sulvanite copper niobium selenide (space group No. 215)
functional: r²SCAN+rVV10
crystal cohesive energy: 4.32 eV/atom

Cr3Si-type AlMo3, with r2SCAN cell and atomic positions
functional: RPA
crystal cohesive energy: 5.80 eV/atom

Nb2CAs MAX phase (space group No. 194)
functional: r²SCAN+rVV10
crystal cohesive energy: 6.86 eV/atom

Ru4LaP12 (space group No. 204)
functional: r2SCAN
crystal cohesive energy: 4.88 eV/atom